Computed values

[DFT (r2SCAN)] BaW3N6 in P-62m (remark: the magnetic order is undecided): largest site-resolved magnetic moment = 0.14 μ_B, μ_0M_s = 0.00 T, magnitude of the spin polarisation P at the Fermi energy = 0.00 %, E(lowest non-FM order) − E(FM) = -2 meV per magnetic atom
[r2SCAN+rVV10] Y₃NTe₃ in Pnma: shear modulus μ = 24 GPa, Young's modulus of elasticity = 62 GPa
[r2SCAN+rVV10] BaHg2S3 in C2: E_form = -0.94 eV atom⁻¹
[r2SCAN+rVV10] intermetallic K₂Pt in I4/mcm (remark: the magnetic order is undecided): largest site-resolved magnetic moment = 0.07 μ_B, μ_0M_s = 0.03 T, magnitude of the spin polarisation P at the Fermi energy = 23 %
[DFT (r2SCAN)] lithium manganese nitride (Li₁₄MnN₅) in Cmcm: net spin moment = 0.00 μB/atom
[DFT (r2SCAN)] scandium zirconium nitride (ScZrN₂) in P4/nmm: E_form = -2.09 eV atom⁻¹
[hybrid DFT (HSE06)] ordered Sr₀.₅Ca₁.₅Ga₂AlO₇ in Cm: E_form = -2.51 eV atom⁻¹
[DFT (r2SCAN)] intermetallic Sc₅Ir₂Ga₅ in Immm: net spin moment = 0.00 μB/atom
[DFT (r2SCAN)] actinium iron aluminum oxide (Ac₂FeAlO₆) in Fm-3m: volume per atom = 12.1 Å³ per atom
[r2SCAN+rVV10] potassium platinum telluride (K₂PtTe₂) in Immm: K0 = 28 GPa
[DFT (r2SCAN)] ordered RuSn₀.₂₅Ge₀.₅Si₀.₂₅ in P1, (1-10) surface: surface energy σ = 1.73 J m⁻²
[DFT (r2SCAN)] calcium aluminum thorium oxide (CaAl₂ThO₆) in Pmc2₁: K0 = 196 GPa
[r2SCAN+rVV10] Sr5Ag2Bi5 in C2/m: net spin moment = 0.00 μB/atom
[r2SCAN+U+rVV10] Mn₂GeSi₄O₁₂ in C2: shear modulus μ = 65 GPa, Young's modulus of elasticity = 165 GPa
[DFT (r2SCAN)] SrCu₂GeSe₄ in P3₁21: density = 5.19 g/cm^3, decomposition energy ΔEd (compound minus competing phases) = 20 meV atom⁻¹, E_coh per atom = 3.75 eV atom⁻¹; vs experiment: SrCu2GeSe4 (orthorhombic, Ama2): density = 5.279 g/cm³ (single crystal, from X-ray cell)
[DFT-PBEsol] lutetium yttrium molybdenum arsenide (Lu₃Y₃MoAs₂) in P-62m, (10-10) surface: surface energy σ = 0.99 J m⁻²